At the r2SCAN with HSE06 band edges level, tantalum trialuminide on a β-Ga2O3(001) substrate (remark: this method failed its lab check) shows an electron injection barrier of -0.08 eV and a hole injection barrier of 4.27 eV.
According to r2SCAN with HSE06 band edges, AuCu3 on a c-BN(001) substrate (remark: this method failed its lab check) has an electron injection barrier of 3.47 eV and a hole injection barrier of 2.31 eV.
At the r2SCAN with HSE06 band edges level, Yb3Ge5 on a zinc oxide (0001) substrate (remark: this method failed its lab check) shows an electron injection barrier of -0.40 eV and a hole injection barrier of 2.90 eV.
According to r2SCAN with HSE06 band edges, BeCu on a gallium arsenide (110) substrate (remark: this method failed its lab check) has an electron injection barrier of 0.59 eV and a hole injection barrier of 0.63 eV.
At the r2SCAN with HSE06 band edges level, pentatitanium trisilicide on a beryllium telluride (110) substrate (remark: this method failed a lab check: a barrier's change between two contacts on one III–V crystal; this method failed a lab check: a barrier's change between two nitrides or other such compounds on Si or Ge) shows an electron injection barrier of 1.34 eV and a hole injection barrier of 1.06 eV.
According to r2SCAN+rVV10 with HSE06 band edges, the cobalt(0001)/BaO-terminated barium titanate (001) (cubic perovskite type) interface (remark: the interface didn't stay intact) has an electron injection barrier of 1.44 eV.
According to r2SCAN+rVV10 with HSE06 band edges, a Fd-3m HfMo2(110)/F-43m TiPtSn(110) stack (remark: this method failed a lab check: a barrier's change between two metals on one substrate) has an electron injection barrier of 0.85 eV and a hole injection barrier of 0.36 eV.
According to r2SCAN+rVV10 with HSE06 band edges, the antimony(0001)/Mg-terminated potassium magnesium fluoride (001) (cubic perovskite type) interface has an electron injection barrier of 5.33 eV.